DFT results

At the HSE06 level, Cd5S3Se2 (Immm) shows a volume of 21.4 Å3/atom.

At the TASK level, cubic Cs2TlAlCl6 (Fm-3m) (+0.75% biaxial strain in the (111) plane) (remark: doubtful) shows an electron effective mass of 0.49 mₑ.

According to HLE17, triclinic C6H7IO3 (P1) has an electron effective mass of 2.89 mₑ.

According to PBEsol, monoclinic HfNb2NiSi4 (Pm) has a near-Fermi-level density of states (DOS, window half-width ≈ 0.2 eV) of 0.386 states/eV per atom.

According to evGW0@r²SCAN, K2Ga3 (I4/mmm) has a theoretical direct band gap of 0.863 eV.

According to SevenNet-l3i5 (machine-learned potential), Lu2TaNbO8 (P2) has a heat of formation of -3.20 eV atom⁻¹.

At the PBEsol level, monoclinic CdHg3Mg4S2Se6 (Cm) (-2% uniaxial strain along [010]) (remark: doubtful: the gap is so narrow that the bands may be inverted) shows a hole effective mass (harmonic mean over directions) of 0.130 mₑ.

At the PBEsol level, trigonal Ga4B2As5Sb (P3m1) shows a theoretical E_g of 0.00 eV.